We ran DFT-PBEsol on Si-for-Hf substitution in a monoclinic HfO2(001) stack with Ti3AlC(001) electrodes on both sides (2.9 Å from the electrode's outermost atomic layer at interface 1, bonded to 6 O, 7.5×10¹³ cm⁻²) (remark: one site in one model; not checked against measurements) and found that its ΔE_f at E_F = E_F(electrode), w.r.t. Si and hcp-Hf is 2.78 eV.
We ran DFT-r2SCAN on the Al-for-Mo substitution in a metal-insulator-metal structure (Mo(110) electrodes, amorphous Al2O3, 6.2 excess O per nm²) (1.0 Å from the outermost atomic plane of the electrode at interface 1, coordinated by 6 Mo and 3 O, 8.9×10¹³ cm⁻²) (remark: one site in one model; not checked against measurements) and found that its formation energy at the electrode's Fermi level (against fcc Al and bcc Mo) is -1.07 eV.
When an orthorhombic Hf0.5Zr0.5O2 MIM capacitor with (111)-oriented TiN electrodes, 5.6 added O atoms per nm² and one Hf replaced by La (2.8 Å from the electrode's outermost atomic layer at interface 1, bonded to 7 O, 6.3×10¹³ cm⁻²) is calculated with DFT-r2SCAN (remark: one site in one model; not checked against measurements), the defect formation energy with E_F fixed at the electrode's Fermi level and bulk dhcp La and hcp Hf as reservoirs is -0.64 eV.
When an N vacancy in a stack of monoclinic HfO2(010) between TiN(001) electrodes with 3.7 more O per nm² (at a depth of 4.2 Å into the electrode from interface 1, bonded to 6 Ti, 9.4×10¹³ cm⁻²) is calculated with DFT-HSE06 (remark: one site in one model; includes a wider rearrangement of the stack; not checked against measurements), the formation energy at the Fermi energy of the electrode, using the N2 molecule as the chemical potential reference is 2.45 eV.
We ran LAK on a Ti vacancy in a stack of monoclinic ZrO2(010) between TiN(001) electrodes with 5.5 more O per nm² (at a depth of 4.3 Å into the electrode from interface 1, bonded to 6 N, 9.2×10¹³ cm⁻²) (remark: one site in one model; not checked against measurements) and found that its formation energy at the electrode's Fermi level (against hcp Ti) is 2.64 eV.
We ran LAK on O replacing N in the TaN(001) / a-HfO2 / TaN(001) stack with 4.8 O atoms per nm² in excess (at a depth of 4.4 Å into the electrode from interface 1, bonded to 6 Ta, 8.0×10¹³ cm⁻²) (remark: one site in one model; not checked against measurements) and found that its E_f at the electrode's E_F (O2 and N2 molecule references) is -1.41 eV.
We ran DFT-HSE06 on interstitial H in a stack of monoclinic HfO2(010) between Mo(110) electrodes with 5.6 more O per nm² (interface 1, 7.8 Å between the defect and the outermost electrode plane, in m-phase HfO2, 9.4·10¹³ cm⁻²) (remark: one site in one model; only one void was searched; not checked against measurements) and found that its formation energy at the Fermi energy of the electrode, using the H2 molecule as the chemical potential reference is 1.34 eV.
When an O vacancy in a stack of amorphous HfO2 between W(110) electrodes with 6.2 more O per nm² (4.0 Å from the electrode's outer plane at interface 1, in the amorphous HfO2, at a site bonded to 4 Hf, 8.8×10¹³ per cm²) is calculated with LAK (remark: one site in one model; only metastable here; includes a wider rearrangement of the stack; not checked against measurements), the formation energy at the Fermi energy of the electrode, using the O2 molecule as the chemical potential reference is 6.07 eV, the scavenging energy for moving this site's O to an interstitial site inside the electrode (negative = favourable) is 6.56 eV and the energy to move O from this site to the nearer interface (negative if favorable) is 2.19 eV.
When an O vacancy in a stack of amorphous Al2O3 between TiN(001) electrodes with 5.2 more O per nm² (9.3 Å from the electrode's outer plane at interface 2, in the amorphous Al2O3, at a site bonded to 4 Al, 8.6×10¹³ per cm²) is calculated with DFT-r2SCAN (remark: one site in one model; includes a wider rearrangement of the stack; a lone defect's would differ; not checked against measurements), the formation energy at the Fermi energy of the electrode, using the O2 molecule as the chemical potential reference is 3.94 eV, the scavenging energy for moving this site's O to an interstitial site inside the electrode (negative = favourable) is 5.44 eV and the energy to transfer this site's O onto an already vacant N site of the electrode (negative if energetically favourable) is -0.92 eV.